Calculated properties

Task: estimate the r²SCAN+U result for usovite-type Fe2CuCaBa2F14 (remark: the magnetic order is undecided).
Answer: largest atomic magnetic moment 4.05 μB, saturation magnetization 0.00 T and energy gain of the FM state over the most stable alternative spin configuration -14 meV per magnetic atom

Task: estimate the evGW0 result for CdSO4 (cadmium(II) sulfate) [P6222].
Answer: calculated bandgap 6.74 eV